Calculated properties

Task: estimate the DFT-r2SCAN result for an O atom (bonded to 1 In, 1 Ga and 1 Zn; 2.57 Å from the defect) at an O vacancy holding one H (charge -1; as H on metal; the missing O was bonded to 1 In and 2 Ga; nearest metals Ga at 1.8 Å, In at 2.4 Å, Ga at 2.8 Å, In at 3.4 Å and Ga at 3.5 Å) in amorphous In-Ga-Zn-O (In:Ga:Zn = 3:2:1) (remark: such values missed their lab check; a learned potential made the glass; it may ionize in a larger cell; metals trap two of the electrons, and in HSE06 such forms are almost never as stable as charge +1).
Answer: ¹⁷O quadrupolar coupling constant C_Q 6.42 MHz and η_Q 0.11

Task: estimate the LAK on r2SCAN geometries result for a Zn atom (bonded to 4 O; 2.44 Å from the defect) at interstitial H (charge +1; as a hydroxyl; nearest metals Ga at 2.4 Å, Ga at 2.4 Å, Zn at 2.4 Å, Ga at 2.8 Å and Zn at 3.1 Å) in amorphous In-Ga-Zn-O (In:Ga:Zn = 1:4:1) (remark: such values missed their lab check; a learned potential made the glass).
Answer: ⁶⁷Zn NMR quadrupolar coupling parameter C_Q -35.1 MHz

Q: What does DFT-r2SCAN give for an In atom (bonded to 6 O; 2.74 Å from the defect) at interstitial H (charge -1; as H on metal; nearest metals In at 1.8 Å, Ga at 2.1 Å, In at 2.7 Å, In at 2.9 Å and In at 3.3 Å) in amorphous ternary oxide containing indium and gallium in a mole ratio of 3 to 1 (remark: not checked against measurements; a learned potential made the glass; usually not the lowest form at this charge; without the cell's charged background, about 0.2 eV higher per unit of positive charge; with the core hole its sign may differ)?
A: The In 1s binding energy shift in the initial-state approximation, relative to the In mean in the pristine film is -0.35 eV and the defect-induced initial-state shift in the In 1s binding energy of the same atom is -0.17 eV.

Task: estimate the rev-vdW-DF2//r2SCAN+rVV10 result for the reaction O-H* + O-GeMe3* → (O)2GeMe2* + CH4 (later ligand exchange; following O-H* + GeMe4 → O-GeMe3* + CH4; the grafted Ge is bonded to one O of the surface) on amorphous SiO2 with 4.1 OH per nm² (1.45 nm² cell) (remark: not checked against measurements; one patch of a glass that a learned potential made).
Answer: ΔE_rxn (to separated products) -0.19 eV, reaction energy to the adsorbed products, before desorption -0.30 eV and volatile by-product desorption energy 0.11 eV

Task: estimate the ωB97X-D3(BJ) result for the gas-phase conversion of Sc(NH₂)₂Br to Sc(NH₂)₃ via protonolysis by NH₃ with release of HBr.
Answer: distance between the newly bonded Sc and N atoms in the first product 2.00 Å, MBO of the newly formed Sc–N bond in product 1 0.96, Hirshfeld charge of Sc in the first product 0.76 e, length of the new hydrogen–bromine bond in the second reaction product 1.42 Å and Mayer bond order of the new H-Br bond in the second product 0.99

Q: What does rev-vdW-DF2 give for Ti_5/m-HfO₂(1̄11) (clean surface) (lowest-energy isomer identified, without surface reaction) (remark: the same calculation in r2SCAN+rVV10 missed its lab check)?
A: The energy per atom above the bulk-metal reference is 1.25 eV and the cohesive energy per atom of the adsorbed cluster, including its bonding to the surface, vs. free atoms (positive = bound) is 4.13 eV.

Q: What does r2SCAN-D4/SMD//B3LYP-D4 give for the aqueous cleavage of the Si-Ge bond of SiH(OH)2-GeH3 (a cluster model of SiGe) by OH⁻ with N(CH3)4⁺ (3 further explicit waters, etchant at 1 mol/L, its parts already together, associative path) (remark: this method missed its lab check; ωB97M-V's barriers for Ge and SiGe are far above those from measured etch rates)?
A: The activation free energy at 25 °C (largest rise from the reactants or any earlier minimum) is 46.7 kJ/mol and the base-10 logarithm of the per-bond Eyring rate in s⁻¹ at 25 °C and a pre-associated etchant concentration of 1 mol L⁻¹ is 4.6.

Task: estimate the RPBE on rescaled r2SCAN geometries result for interstitial Br (Brᵢ) in Ni₂Si [No. 62] (other low-lying configuration, Br substitutes for an Si that moves to an Ni site, 10 Ni and 1 Si neighbours, Ni atoms off ideal positions, 0.19 Å from the nearest ideal Si site) (remark: not checked against measurements; the whole cell distorts with the interstitial, so it may depend much on the cell's size; the small cell strains the interstitial, raising its energy).
Answer: energy difference from r2SCAN's most stable Br site with 9 Ni plus 1 Si neighbors and off-lattice host Si/Ni, excluding ZPE 0.06 eV

Task: estimate the binary-encounter-Bethe (BEB) theory on G0W0 levels//ωB97X-D3(BJ) result for gaseous SbH2(OEt) (name: ethoxodihydridoantimony) (remark: not checked against measurements).
Answer: ionization rate constant K_iz for Maxwellian electrons at T_e = 2 eV 3.6e-16 m³/s, ionization rate constant K_iz for Maxwellian electrons at T_e = 3 eV 2.9e-15 m³/s, ionization rate constant K_iz for Maxwellian electrons at T_e = 5 eV 1.9e-14 m³/s and ionization rate constant K_iz for Maxwellian electrons at T_e = 10 eV 9.6e-14 m³/s

Q: What does harmonic transition-state theory on RPBE//rev-vdW-DF2 give for the reaction CHCHCCHCCHCH* → CHCHCCHC* + C₂H₂* on Al/Cu-terminated η2-CuAl(001) (axes b < c < a)?
A: The log10 of the rate constant of the forward reaction in s⁻¹ at 200 °C is -10.8, the log10 of the rate constant of the forward reaction in s⁻¹ at 300 °C is -6.6, the log10 of the rate constant of the forward reaction in s⁻¹ at 400 °C is -3.7 and the log10 of the reverse rate constant in s⁻¹ at 300 °C, per site at unit coverages is 2.1.

Q: What does rev-vdW-DF2 give for the reaction Mo(CH2CHCH2)Cp(CO)2* → Mo(CH2CHCH2)Cp(CO)* + CO* on Mo(321) precovered with 1.8 (Cp) per nm² (cell cross-section 1.67 nm^2) (remark: this method missed its lab check on clean surfaces' barriers)?
A: The apparent activation barrier, referenced to the gas-phase reactant is -4.67 eV.

Task: estimate the r2SCAN on HSE06 geometries result for interstitial H complexed with Ga at the Hf position (Hᵢ–Ga_Hf) in ordered Hf₀.₅Zr₀.₅O₂ [No. 7] (polar orthorhombic phase, Hf and Zr in alternate (001) planes, charge -1, spin 1/2, about C1 symmetry, nucleus: Hf with 7 O at 2.05 to 2.25 Å, 3.39 Å from the atom with the most spin) (remark: this charge is never the stable one; the isotropic part lacks core polarization).
Answer: ¹⁷⁷Hf isotropic hyperfine parameter a_iso 2.56 MHz and ¹⁷⁷Hf anisotropic hyperfine parameter b (A∥ = a + 2b) 0.40 MHz

Task: estimate the detailed balance with unit sticking on optB88-vdW//rev-vdW-DF2 result for HBr adsorbate on D0₂₃-type ZrAl₃(110), Al termination (remark: the same calculation in rev-vdW-DF2 missed its lab check on binding energies).
Answer: log10 k_des(200 °C) in s⁻¹ 11.0, log10 k_des(300 °C) in s⁻¹ 11.5 and log10 k_des(400 °C) in s⁻¹ 11.9

Task: estimate the r2SCAN+rVV10 result for La,P co-doped antipolar orthorhombic Pbca Hf₀.₅Zr₀.₅O₂ with 9.38% La and 9.38% P on the cation sites (zero external stress, random alloy modelled by one Hf₁₃Zr₁₃La₃P₃O₆₄ SQS).
Answer: effective coordination of P atoms 4.0, mean P bond length 1.562 Å, effective coordination of O atoms 2.7 and mean O bond length 2.021 Å

Q: What does DFT-r2SCAN give for Mg-doped Si₃Ge (P-4m2, 6.25% of Ge sites substituted, 7.5×10²⁰ cm⁻³) (periodically doped ordered alloy, neutral impurities, r2SCAN cell parameters from before doping, excluding SOC) (remark: not checked against measurements; its carriers are neither clearly free nor bound; the valence band edge is ill-defined)?
A: The doping-induced shift of the lowest sublevel of the split valence band edge is -0.577 eV, the spectral weight w of the lowest-lying state split from the VB edge is 24 %, the shift caused by doping in the second lowest of the levels split from the top of the valence band is 0.283 eV and the spectral weight carried by the second-lowest component of the split valence band maximum is 74 %.

Task: estimate the DFT-r2SCAN result for Ru [No. 194] (biaxial tension, ε_xx = ε_yy, σ_zz = 0, z ⊥ (112̄0)).
Answer: E_strain at 0.8% biaxial strain 3.6 meV/atom, E_strain at 2% biaxial strain 22.5 meV/atom, E_strain at 4% biaxial strain 86.5 meV/atom and E_strain at 6% biaxial strain 184.9 meV/atom